Computed values

Task: estimate the ωB97X-D3(BJ) result for the TS of the protolysis RhCl3F3(g) + HCl(g) → RhCl4F2(g) + HF(g) (on the quartet potential energy surface).
Answer: Rh-F distance (breaking bond) 2.62 Å, Mayer bond order (MBO) of the Rh–F bond being broken 0.15, H-Cl distance (breaking bond) 2.13 Å, Mayer bond order (MBO) of the H–Cl bond being broken 0.10, length of the forming Rh–Cl bond 3.01 Å and MBO of the forming Rh–Cl bond 0.21

Task: estimate the ωB97X-D3(BJ) result for the reaction of Rh(CH3O)2F4 with CH3OH to form Rh(CH3O)3F3 and HF in the gas phase.
Answer: length of the reacting Rh–F bond in the first reactant 1.87 Å, Mayer bond order of the reacting Rh-F bond in the first reactant 0.77, Hirshfeld charge of Rh in the first reactant 0.76 e, r(H-O) for the reacting bond of reactant 2 0.96 Å and MBO of the reacting H–O bond in reactant 2 0.98